Calculated properties

- low-density amorphous InGaZnO4 (5.24 g/cm³), O atom (bonded to 2 Ga and 1 Zn at 1.84 to 1.98 Å), quenched sample no. 2, free of defects: LAK on r²SCAN geometries (remark: such values missed their lab check; a learned potential made the glass) NQCC C_Q for ¹⁷O 5.27 MHz